{"formula": "PtSSe", "sg": "R3m", "case": "R3m order with 12% unlike pairs", "xc": "GFN1-xTB (tight binding)", "remark": "doubtful: it includes the strain energy of another functional's geometry", "energy per atom referenced to the R-3m-ordered phase with 25% unlike pairs [meV atom⁻¹]": 3.503}